Calculated properties

According to HSE06 hybrid DFT, rock salt indium(II) telluride (-3% uniaxial strain along [111], other dimensions held) (remark: without LO-TO splitting) has an ω_max(Γ) of 90 cm^-1. At the r2SCAN+D3(BJ)-ATM level, Na2In2Se3Te (space group C2, #5) (remark: without LO-TO splitting) shows an ω_max(Γ) of 217 cm^-1.